{"formula": "titanium(IV) oxide", "sg": "P21/c", "xc": "DFT-r2SCAN", "mass per unit volume [g/cc]": 4.30, "energy above the convex hull of competing phases [meV atom⁻¹]": 13, "crystal binding energy relative to isolated atoms [eV atom⁻¹]": 6.77, "experimental value": "TiO2 (rutile, P42/mnm): cohesive energy = 6.6 eV per atom; TiO2 (tetragonal): density = 4.27 g/cm³"}
{"formula": "ordered Hg0.25Zn0.75", "sg": "P63/mmc", "xc": "r2SCAN+rVV10", "mass per unit volume [g/cc]": 9.81, "energy above the convex hull of competing phases [meV atom⁻¹]": 83, "crystal binding energy relative to isolated atoms [eV atom⁻¹]": 1.37, "total DOS at the Fermi energy [per eV per atom]": 0.23}
{"formula": "ThHf2S6", "sg": "P-31m", "xc": "r2SCAN+D4", "mass per unit volume [g/cc]": 5.70, "energy above the convex hull of competing phases [meV atom⁻¹]": 101}
{"formula": "Ga8Ge", "sg": "Fmmm", "xc": "r2SCAN+rVV10", "mass per unit volume [g/cc]": 6.51, "energy above the convex hull of competing phases [meV atom⁻¹]": 123, "crystal binding energy relative to isolated atoms [eV atom⁻¹]": 3.02, "total DOS at the Fermi energy [per eV per atom]": 0.39}